{"formula": "gaseous Nb(NH2)3⁺", "case": "doublet, cation of: triamidoniobium", "xc": "ωB97X-D3(BJ)", "Nb–N interatomic distance (central atom to ligand) [Å]": 1.914, "θ(N–Nb–N) [°]": 120}
{"formula": "gaseous Nb(NH2)2⁻", "case": "triplet, anion of: diamidoniobium", "xc": "ωB97X-D3(BJ)", "Nb–N interatomic distance (central atom to ligand) [Å]": 2.014, "θ(N–Nb–N) [°]": 146}
{"formula": "gaseous Nb(NtBu)F⁻", "case": "quartet, anion of: (tert-butylimido)fluoroniobium", "xc": "ωB97X-D3(BJ)", "remark": "a ground state's spin is unsure", "R_Nb–N [Å]": 1.818, "R_Nb–F [Å]": 2.007, "F–Nb–N angle [°]": 151}
{"formula": "gaseous Nb(NtBu)Br3⁻", "case": "doublet, anion of: tribromo(tert-butylimido)niobium", "xc": "ωB97X-D3(BJ)", "R_Nb–N [Å]": 1.742, "Nb–Br interatomic distance (central atom to ligand) [Å]": 2.546, "min ∠Br-Nb-Br [°]": 96, "widest angle at niobium between two Nb–Br bonds [°]": 116, "minimum Br-Nb-N angle [°]": 105, "maximum Br-Nb-N angle [°]": 115}
{"formula": "gaseous Nb(NtBu)F2", "case": "name: (tert-butylimido)difluoroniobium", "xc": "ωB97X-D3(BJ)", "R_Nb–N [Å]": 1.734, "Nb–F interatomic distance (central atom to ligand) [Å]": 1.898, "θ(F–Nb–F) [°]": 131, "F–Nb–N angle [°]": 114}
{"formula": "gaseous Nb(NH2)4⁻", "case": "triplet, anion of: tetraamidoniobium", "xc": "ωB97X-D3(BJ)", "remark": "a ground state's spin is unsure; the ion is at best metastable", "Nb–N interatomic distance (central atom to ligand) [Å]": 2.084, "min ∠N-Nb-N [°]": 95, "widest angle at niobium between two Nb–N bonds [°]": 147}
{"formula": "gaseous Nb(NtBu)Cl3", "case": "name: (tert-butylimido)trichloroniobium", "xc": "ωB97X-D3(BJ)", "R_Nb–N [Å]": 1.708, "Nb–Cl interatomic distance (central atom to ligand) [Å]": 2.291, "θ(Cl–Nb–Cl) [°]": 113, "Cl–Nb–N angle [°]": 106}
{"formula": "the gas-phase ligand exchange Nb((CH3)3CN)(N(CH3)2)3 + Al(CH3)3 → Nb((CH3)3CN)(N(CH3)2)2(CH3) + Al(N(CH3)2)(CH3)2", "xc": "ωB97X-D3(BJ)", "length of the first reactant's niobium–nitrogen bond undergoing reaction [Å]": 2.00, "Nb–N Mayer bond order in the first reactant (reacting bond)": 0.85, "q_Hirshfeld(Nb) in the first reactant [e]": 0.78, "d(Al–C) of the reacting bond in the second reactant [Å]": 1.96, "MBO(Al–C) for the reacting bond in the second reactant": 1.05, "Hirshfeld atomic charge q(Al) in the second reactant [e]": 0.59}
{"formula": "second transition state in the aqueous cleavage of the Nb-N bond of NbO(OH)2-NHNbO(OH)2 (a cluster model of the oxidised surface of a nitride of Nb) by HF2⁻", "case": "3 further explicit waters, etchant at 1 mol/L, a path on which the metal first binds the new group; at this point: Nb-F forms", "xc": "B3LYP-D4/C-PCM", "Nb–N distance to the leaving group [Å]": 2.238, "abs(ν_imag) [cm⁻¹]": 108, "internuclear distance of the nascent Nb–F bond [Å]": 2.872, "bond angle between the attacking and departing groups [°]": 92}
{"formula": "gaseous Nb(NMe2)4⁺", "case": "singlet, cation of: tetrakis(dimethylamido)niobium", "xc": "ωB97X-D3(BJ)", "Nb–N interatomic distance (central atom to ligand) [Å]": 1.931, "min ∠N-Nb-N [°]": 107, "widest angle at niobium between two Nb–N bonds [°]": 111}